First-principles data

r²SCAN predicts that TlFeCr2O8 in C2/m has a crystallographic density D_x of 4.40 g cm⁻³, a ΔE vs. competing phases of -25 meV atom⁻¹ and an E_coh of 4.74 eV atom⁻¹.
r2SCAN+rVV10 gives LuCuTe2 in P3m1 a crystallographic density D_x of 7.63 g cm⁻³, a ΔE vs. competing phases of 37 meV atom⁻¹ and an E_coh of 4.39 eV atom⁻¹.